Calculated properties

RhPSe in P213, H in an interstitial position by r²SCAN+rVV10, against HSE06's band edges => donor depth below Ec 0.57 eV, acceptor charge transition level referenced to the VBM 1.29 eV, depth ΔE of the deepest defect level from the closer of Ec and Ev 0.57 eV, ΔE_form(H_i, q = +1) at the VBM 0.81 eV
Na2MgSbBr in P4/nmm, interstitial H by r²SCAN, against HSE06's band edges => donor depth below Ec 1.11 eV, acceptor charge transition level referenced to the VBM 0.63 eV, depth ΔE of the deepest defect level from the closer of Ec and Ev 0.63 eV, ΔE_form(H_i, q = +1) at the VBM 1.17 eV
CuMgBeAlS4 in Pc, Ni on Cu's site by r²SCAN, against HSE06's band edges => donor depth below Ec 2.85 eV, depth ΔE of the deepest defect level from the closer of Ec and Ev 1.23 eV, acceptor charge transition level referenced to the VBM 2.80 eV, classical capture barrier 1.98 eV, peak position of the acceptor luminescence band 2.19 eV
ilmenite-type VCuO3 in R-3, H in an interstitial position by r²SCAN, against HSE06's band edges => donor depth below Ec 0.55 eV, depth ΔE of the deepest defect level from the closer of Ec and Ev 0.55 eV, ΔE_form(H_i, q = +1) at the VBM 0.10 eV
As2S15 in C2/c, As-on-S antisite defect by r²SCAN+rVV10, against HSE06's band edges => donor depth below Ec 2.26 eV, acceptor charge transition level referenced to the VBM 1.76 eV, depth ΔE of the deepest defect level from the closer of Ec and Ev 0.98 eV, defect luminescence band maximum 1.56 eV, classical capture barrier 3.10 eV
Ti3O3N2 in Cmcm, Al incorporated on the Ti sublattice by r²SCAN, against HSE06's band edges => donor depth below Ec 1.79 eV, depth ΔE of the deepest defect level from the closer of Ec and Ev 0.94 eV, EA − EV for Al 0.94 eV
GeSBrCl in Pna21, Ga incorporated on the Ge sublattice by r²SCAN+rVV10, against HSE06's band edges (remark: relaxed again to a b axis 6% shorter than its try's) => donor depth below Ec 3.52 eV, acceptor charge transition level referenced to the VBM 1.19 eV, depth ΔE of the deepest defect level from the closer of Ec and Ev 1.19 eV
Rh2CdS4 in Fd-3m, H in an interstitial position by r²SCAN, against HSE06's band edges => donor depth below Ec 0.67 eV, acceptor charge transition level referenced to the VBM 1.63 eV, depth ΔE of the deepest defect level from the closer of Ec and Ev 0.67 eV